formula  space group  method  result
TaCo2Cu  P4/mmm, #123  DFT (r2SCAN)  DOS near EF (about ±0.2 eV) 0.168 states/eV per atom; average Fermi velocity 4.348 10⁵ m/s; isotropically averaged Drude plasma energy 2.874 eV; ab-plane unscreened plasma frequency 2.974 eV; c-axis Drude plasma frequency 2.663 eV; ⟨ρλ⟩ (orientational average) 33.47 10⁻¹⁶ Ω m²
BaSrIn  F-43m, #216  rev-vdW-DF2  DOS near EF (about ±0.2 eV) 1.302 states/eV per atom; average Fermi velocity 2.238 10⁵ m/s